Calculated properties

| compound | space group | theory | bare conduction-electron plasma energy E_p [eV] | minimum principal-axis bare plasma energy ħω_p,min [eV] | energy of the lowest-lying plasmon [eV] | α_s (opaque sample) [%] | T_vis of a 10 nm film [%] | spectral width of the hyperbolic regime [eV] |
|---|---|---|---|---|---|---|---|---|
| GaSc2As | Cmcm | r2SCAN | 2.84 | 1.49 | 16.03 | 54 | 27 | 0.26 |